Ca3Ag2AuIn3 (space group #189), 197Au Mössbauer parameters
functional: r2SCAN meta-GGA
quadrupole splitting (Au): 0.21 mm/s
field gradient Vzz (Au): 2.00 ×10²¹ V/m²
field gradient's asymmetry (Au): 0.00

K2Os(OH)6 (space group #2)
functional: r2SCAN shifted to the HSE06 gap
calculated onset above band gap: 0.12 eV
onset of direct absorption at 10 per μm: 3.53 eV
direct absorption at 589 nm: 0.00 per μm
efficiency of an ideal solar cell 0.5 μm thick by direct absorption: 8.3 %

W2MoSe4S2 (space group P3m1)
functional: r2SCAN with spin–orbit coupling
remark: The undoped crystal's own electrons and holes change the coefficient by 10 μV/K or more up to 10¹⁸ per cm³ at 600 K and up to 10¹⁹ at 900 K, and the second set's often at heavier doping and lower temperature too. Those values, of which some even have their sign reversed, hang on the gap, and on giving electrons and holes the same relaxation time. r2SCAN usually makes a gap too narrow. HSE06 gives these bands a gap of 0.84 eV
undoped Seebeck coefficient (c, 300 K): 1429 μV/K
undoped Seebeck coefficient (c, 600 K): 694 μV/K

AgGa4Te7 (space group #31)
functional: r2SCAN+rVV10 shifted to the HSE06 gap
direct absorption at 589 nm: 7.4 per μm

Na3Cu2IrO6 (space group C2/m)
functional: r2SCAN with spin–orbit coupling
orbital moments (spins along [1 0.58 0.74], Cu): 0.019 μB
orbital moments (spins along [1 0.58 0.74], Ir): 0.188 μB
orbital moments (spins along [−0.69 0.09 1], Cu): 0.079 μB
orbital moments (spins along [−0.69 0.09 1], Ir): 0.157 μB

V2Ni9As (space group #123)
functional: r2SCAN with spin–orbit coupling
magnetic anisotropy constant: 0.19 MJ/m³
magnetic anisotropy energy: 0.052 meV per magnetic atom

La6OsCl10 (space group #2)
functional: r2SCAN+rVV10
field gradient Vzz (Os): 88.4 ×10²¹ V/m²
field gradient's asymmetry (Os): 0.19
quadrupole coupling size (Os): 1839 MHz
highest NQR line (Os): 925 MHz

TlAlSiO4 (space group #62), native oxygen interstitial, Δμ at the growth limit of lowest defect ΔHf
functional: r2SCAN with HSE06 band edges
formation energy with Fermi level at valence band top (charge +2): 0.70 eV

IrPtBi4 (space group P2/m), 193Ir Mössbauer spectrum
functional: r2SCAN+rVV10
quadrupole splitting (Ir): -1.69 mm/s
field gradient Vzz (Ir): -10.8 ×10²¹ V/m²
field gradient's asymmetry (Ir): 0.31

In2Se3-up/BiTeI heterobilayer
functional: r2SCAN+rVV10 with HSE06 band edges
remark: this method failed a lab check: barrier for holes
hole barrier from the lower sheet into the upper: 0.564 eV

HfIrPtCu (space group #47)
functional: r2SCAN meta-GGA
quadrupole coupling size (Ir): 372 MHz
highest NQR line (Ir): 201 MHz
field gradient Vzz (Pt): 23.0 ×10²¹ V/m²
field gradient's asymmetry (Pt): 0.01

cobalt triantimonide (space group #204), for T = 600 K
functional: r2SCAN meta-GGA
frequency below which heat is carried (50%): 45 cm-1
frequency below which heat is carried (90%): 96 cm-1